{"formula": "TiSHI", "sg": "R3m", "xc": "mBJ", "calculated minimum direct energy gap [eV]": 1.631}
{"formula": "PtSbS", "sg": "P213", "case": "at 6 GPa", "xc": "DFT-PBEsol", "cell volume per atom [Å³ per atom]": 18.8}